Within r2SCAN with HSE06 band edges, a N_{i} center in Zn2VN3 (space group #36) (equilibrated with the crystal's decomposition phases) is found to have a defect formation energy at the valence band maximum (q = +3) of 1.33 eV and a defect formation energy at the valence band maximum (q = +2) of 1.02 eV.